First-principles data

transition-state theory on optB88-vdW//r²SCAN+rVV10 predicts that the reaction N-H* + HfCp(NMe2)3 → N-Hf(NMe2)3* + CpH (HfCp(NMe2)3 = (cyclopentadienyl)tris(dimethylamido)hafnium) on a-Si3N4 with 4.3 NH2/nm² and 4.3 NH/nm² (in-plane cell area 1.16 nm², pressure of the gas 10 Pa) (remark: r2SCAN+rVV10 missed its lab check on sticking probabilities; a lower, reacted state exists; crowded by its periodic images; its edge-sharing tetrahedra may be unusually reactive; one patch of a glass that a learned potential made; the slab has a lower form; with estimated vibrations) has a log10 of the rate constant of the reaction from the adsorbed state in s⁻¹ (250 °C) of 0.0.
transition-state theory on optB88-vdW//r²SCAN+rVV10 predicts that the reaction O-[C5H10F3Si]* + MoCl5 → O-MoCl4* + [C5H10F3Si]Cl at a full inhibitor layer of (dimethylamino)dimethyl(3,3,3-trifluoropropyl)silane (bound by SiMe2(C2H4CF3)(NMe2) + H* → SiC5H10F3* + C2H7N; 2.1 per nm²) on amorphous SiO2 with 4.1 OH per nm² (1.45 nm² cell, gas at 10 Pa) (remark: not checked against measurements; one patch of a glass that a learned potential made; the slab has a lower form; with estimated vibrations) has a log10 of the rate constant of the reaction from the adsorbed state in s⁻¹ (400 °C) of -4.8.
transition-state theory on rev-vdW-DF2//r²SCAN+rVV10 gives the reaction Ru(tmm)(CO)3 → Ru(tmm)(CO)2* + CO (Ru(tmm)(CO)3 = tricarbonyl(trimethylenemethane)ruthenium) at a full inhibitor layer of butylphosphonic acid (bound by BuPO3H2 + OH* → PC4H10O3* + H2O; 3.8 per nm²), less one molecule per cell, on disordered RuO2/Ru(0001) with 3.8 OH nm⁻², a stand-in for ruthenium's native oxide (in-plane cell area 1.57 nm², pressure of the gas 10 Pa) (remark: not checked against measurements; from a constrained structure, not a true saddle; its electronic state is in doubt; one patch of a glass that a learned potential made; the reference layer relaxed to a lower form; with estimated vibrations) a log10 of the rate constant of the reaction from the adsorbed state in s⁻¹ (250 °C) of -25.0.
transition-state theory on optB88-vdW//r²SCAN+rVV10 predicts that the reaction Hf(NMe2)4 → Hf(NMe2)3* + NMe2* (Hf(NMe2)4 = tetrakis(dimethylamido)hafnium) at a full inhibitor layer of butanethiol (bound by BuSH → C4H9S* + ½ H2; 7.0 per nm²), less one molecule per cell, on clean Rh(111) surface (in-plane cell area 0.99 nm², pressure of the gas 10 Pa) (remark: not checked against measurements; a surface atom is drawn up, over an unknown barrier; from a constrained structure, not a true saddle; its electronic state is in doubt; r2SCAN+rVV10's magnetism here may be an artefact; the reference layer relaxed to a lower form; with estimated vibrations) has a log10 of the rate constant of the reaction from the adsorbed state in s⁻¹ (250 °C) of -49.4.
transition-state theory on rev-vdW-DF2//r²SCAN+rVV10 gives the reaction O-H* + HfCl4 → O-HfCl3* + HCl at a full inhibitor layer of (dimethylamino)trimethylsilane (bound by SiMe3(NMe2) + H* → SiC3H9* + C2H7N; 3.0 per nm²) on hydroxylated monoclinic ZrO2(-111), with 4.5 bridging OH per nm² (1.33 nm² cell, gas at 10 Pa) (remark: not checked against measurements; from a constrained structure, not a true saddle; the top may be a constrained point on the way into the layer; with estimated vibrations) a log10 of the rate constant of the reaction from the adsorbed state in s⁻¹ (250 °C) of -4.9.
transition-state theory on optB88-vdW//r²SCAN+rVV10 predicts that the reaction O-H* + MoO2Cl2 → O-MoO2Cl* + HCl at a full inhibitor layer of pinacolborane (bound by HBpin + H* → BC6H12O2* + H2; 2.7 per nm²) on amorphous Al2O3 with 7.2 OH per nm² (1.11 nm² cell, gas at 10 Pa) (remark: not checked against measurements; from a constrained structure, not a true saddle; one patch of a glass that a learned potential made; the slab has a lower form; with estimated vibrations) has a log10 of the rate constant of the reaction from the adsorbed state in s⁻¹ (400 °C) of 3.9.
transition-state theory on optB88-vdW//r²SCAN+rVV10 gives the reaction SiMe3(NHSiMe3) → SiMe3* + NHSiMe3* (with one of the surface's OH pulled off it and onto the Si, so that the unit has no bond to the surface; SiMe3(NHSiMe3) = hexamethyldisilazane) on amorphous HfO2 surface with an OH density of 6.7 nm⁻² (in-plane cell area 1.19 nm², pressure of the gas 10 Pa) (remark: r2SCAN+rVV10 missed its lab check on sticking probabilities; one patch of a glass that a learned potential made; with estimated vibrations) a log10 of the rate constant of the reaction from the adsorbed state in s⁻¹ (250 °C) of -1.2.
transition-state theory on optB88-vdW//r²SCAN+rVV10 predicts that the reaction Cl* + Si3H8 → SiH3* + SiH2(SiH3)Cl on 2×1 reconstruction of the Si0.5Ge0.5 (100) surface terminated with one chlorine per dimerized atom (in-plane cell area 1.22 nm², pressure of the gas 10 Pa) (remark: r2SCAN+rVV10 missed its lab check on sticking probabilities; a lower path may exist; one random arrangement of the alloy; with estimated vibrations) has a log10 of the rate constant of the reaction from the adsorbed state in s⁻¹ (250 °C) of -6.1.
transition-state theory on rev-vdW-DF2//r²SCAN+rVV10 predicts that the reaction GaCl3 → GaCl2* + Cl* at a full inhibitor layer of butanethiol (bound by BuSH → C4H9S* + ½ H2; 5.6 per nm²) on clean TiN(100) (in-plane cell area 1.78 nm², pressure of the gas 10 Pa) (remark: not checked against measurements; from a constrained structure, not a true saddle; the inhibitors move aside, over an unknown barrier; the reference layer relaxed to a lower form; the top may be a constrained point on the way into the layer; with estimated vibrations) has a log10 of the rate constant of the reaction from the adsorbed state in s⁻¹ (250 °C) of -3.0.
transition-state theory on HSE06-D3(BJ)//r²SCAN+rVV10 predicts that the reaction O-H* + Hf(NMe2)4 → O-Hf(NMe2)3* + HNMe2 (Hf(NMe2)4 = tetrakis(dimethylamido)hafnium) at a full inhibitor layer of (dimethylamino)trimethylsilane (bound by SiMe3(NMe2) + H* → SiC3H9* + C2H7N; 2.5 per nm²) on amorphous Si2N2O with surface coverages of 1.7 nm⁻² for NH2, 3.4 nm⁻² for OH and 3.4 nm⁻² for NH (in-plane cell area 1.18 nm², pressure of the gas 10 Pa) (remark: not checked against measurements; from a constrained structure, not a true saddle; its edge-sharing tetrahedra may be unusually reactive; one patch of a glass that a learned potential made; the slab has a lower form; with estimated vibrations) has a log10 of the rate constant of the reaction from the adsorbed state in s⁻¹ (250 °C) of -35.0.
transition-state theory on rev-vdW-DF2//r²SCAN+rVV10 predicts that the reaction MoO2Cl2 → MoOCl2* + O* at a full inhibitor layer of butanethiol (bound by BuSH → C4H9S* + ½ H2; 6.1 per nm²) on clean W(110) surface (in-plane cell area 1.48 nm², pressure of the gas 10 Pa) (remark: not checked against measurements; from a constrained structure, not a true saddle; the adsorbed precursor is ionized, so this holds only at about one per cell; the inhibitors move aside, over an unknown barrier; the top may be a constrained point on the way into the layer; with estimated vibrations) has a log10 of the rate constant of the reaction from the adsorbed state in s⁻¹ (400 °C) of -10.8.
transition-state theory on rev-vdW-DF2//r²SCAN+rVV10 predicts that the reaction [C7H5O2]* + Ru(EtCp)2 → EtCp* + [C7H5O2]Ru(EtCp)* (Ru(EtCp)2 = bis(ethylcyclopentadienyl)ruthenium) at a full inhibitor layer of benzoic acid (bound by PhCOOH → C7H5O2* + ½ H2; 1.9 per nm²) on clean Ru(0001) surface (in-plane cell area 1.57 nm², pressure of the gas 10 Pa) (remark: not checked against measurements; from a constrained structure, not a true saddle; its electronic state is in doubt; with estimated vibrations) has a log10 of the rate constant of the reaction from the adsorbed state in s⁻¹ (250 °C) of -28.1.